DFT (r2SCAN) run on amorphous indium-zinc oxide (5:1 In:Zn), O atom (neighbours Zn at 1.88 Å (which has 4 O), Zn at 1.97 Å (4 O), In at 2.06 Å (4 O); H at 2.29 Å; 2.29 Å from the defect) with the most spin in its sphere at interstitial H (charge 0; as H on metal; nearest metals Zn at 1.7 Å, In at 2.1 Å, In at 3.0 Å, In at 3.1 Å and In at 3.2 Å) (remark: a learned potential made the glass; the structure isn't a minimum in HSE06; this form is never the stable one in HSE06) finished: isotropic ¹⁷O hyperfine coupling = -46.0 MHz, principal ¹⁷O hyperfine value (smallest in size) = 5.0 MHz, principal ¹⁷O hyperfine value (middle in size) = 5.0 MHz, principal ¹⁷O hyperfine value (largest in size) = -149 MHz
r²SCAN on HSE06 geometries run on quartz (silicon(IV) oxide) [P3₂21, trigonal], As–H complex (As_Si–Hᵢ), charge +1, spin 1/2, about C1 symmetry (remark: this charge is never the stable one) finished: net spin on all the As atoms = 0.39 electrons, net spin on all the H atoms = 0.01 electrons, net spin on all the O atoms = 0.59 electrons, net spin on all the Si atoms = 0.01 electrons